{"formula": "amorphous InGaZnO4 of low density (4.75 g/cm³)", "case": "O atom (bonded to 1 In, 1 Ga and 1 Zn; 3.99 Å from the defect) at interstitial H (charge +1; as a hydroxyl; nearest metals Ga at 2.4 Å, Ga at 2.6 Å, Zn at 2.7 Å, Zn at 2.9 Å and In at 3.2 Å)", "xc": "r²SCAN", "remark": "such values missed their lab check; a learned potential made the glass", "¹⁷O QCC (C_Q) [MHz]": 4.47, "EFG asymmetry parameter η": 0.89}